DFT results

formula & symmetry & functional & vL (polycrystal) [km/s] & polycrystalline shear wave velocity vs [km/s] & Debye temperature θD calculated from elastic constants [K] \\
\hline
CrBe2 & P63/mmc, hexagonal & PBE, from the elastic constants & 9.10 & 6.24 & 970 \\
Rb2OsO4 & P-62m, hexagonal & r2SCAN, from the elastic constants & 3.81 & 2.09 & 246 \\
NaPt2AlO6 & C2/m, monoclinic & r2SCAN+rVV10, from the elastic constants & 4.31 & 2.51 & 290 \\
Li4EuSb2 & R-3m & r2SCAN+rVV10, from the elastic constants & 4.00 & 2.55 & 294 \\
RhPtAg2Cd4 & P4/mmm, tetragonal & r2SCAN, from the elastic constants & 3.76 & 1.65 & 211 \\
Cs2MgSn & Cmcm, orthorhombic & r2SCAN, from the elastic constants & 2.28 & 1.21 & 107 \\
LuCrB4 & Cmmm, orthorhombic & PBEsol, from the elastic constants & 8.00 & 5.19 & 809 \\
SrMnO2 & R-3m & r2SCAN+U, from the elastic constants & 5.74 & 2.80 & 380 \\